DFT-LDA run on PdNi3Ge2Si2 (No. 6), +2.4% biaxial strain in (100), no Poisson relaxation (remark: doubtful) finished: energy difference ΔE with respect to the unstrained lattice = 16.74 meV per atom
DFT (PBE) run on HfTiO4 (Pmn21), +2.25% biaxial strain in the (001) plane finished: energy difference ΔE with respect to the unstrained lattice = 5.757 meV per atom, mean in-plane stress σ_∥ (positive = tensile) = 2.151 GPa
REBO (force field) run on MoS2, sheet, +3% uniaxial strain along a shortest lattice vector finished: energy difference ΔE with respect to the unstrained lattice = 11.11 meV per atom, uniaxial stress as force per unit width (positive for tension) = 4.066 N/m
PET-MAD-S 1.6+D3(BJ) (machine-learned potential) run on InAlGa2O6 (R3), +3% uniaxial strain along [1-100] finished: energy difference ΔE with respect to the unstrained lattice = 7.390 meV per atom, uniaxial stress σ (positive in tension) = 7.786 GPa
PET-OMat-S (machine-learned potential) run on CeYCo6B4 (No. 191), biaxially strained by -3% in the (0001) plane finished: energy difference ΔE with respect to the unstrained lattice = 20.69 meV per atom, mean in-plane stress σ_∥ (positive = tensile) = -11.03 GPa
DFT-LDA run on SnSi3 (Fmm2), +3% uniaxial strain along [001], other dimensions held finished: energy difference ΔE with respect to the unstrained lattice = 7.982 meV per atom, uniaxial stress σ (positive in tension) = 3.541 GPa
MACE-MPA-0 (machine-learned potential) run on Zr4C3N (No. 166), +1.6% biaxial strain in (10-10), no Poisson relaxation finished: energy difference ΔE with respect to the unstrained lattice = 12.84 meV per atom, mean in-plane stress σ_∥ (positive = tensile) = 9.385 GPa
SevenNet-l3i5 (machine-learned potential) run on Zn2HfSnO6 (No. 146), -0.5% uniaxial strain parallel to [0001] finished: energy difference ΔE with respect to the unstrained lattice = 0.155 meV per atom, uniaxial stress σ (positive in tension) = -0.830 GPa